At the PBEsol level, La3CAs (Pm-3m) (remark: without LO-TO splitting) shows a highest Γ-point phonon frequency of 296 cm^-1.